We ran r2SCAN with semicore states on a Zn atom (bonded to 4 O at 1.95 to 1.97 Å) in amorphous ternary oxide containing indium and zinc in a mole ratio of 1 to 3 (defect-free quenched configuration #6) (remark: such values missed their lab check; a learned potential made the glass) and found that its ⁶⁷Zn quadrupole coupling constant (C_Q) is 11.5 MHz.
When a Zn atom (bonded to 4 O; 3.24 Å from the defect) at interstitial H (charge -1; as a hydroxyl; nearest metals Ga at 2.5 Å, Zn at 2.6 Å, Zn at 2.7 Å, Zn at 2.8 Å and Ga at 2.8 Å) in amorphous ternary oxide containing gallium and zinc in a mole ratio of 1 to 2 is calculated with HSE06 on r2SCAN geometries (remark: such values missed their lab check; a learned potential made the glass; metals trap two of the electrons, and in HSE06 such forms are almost never as stable as charge +1; the sign means little, as η is near 1), the ⁶⁷Zn quadrupole coupling constant (C_Q) is -17.1 MHz.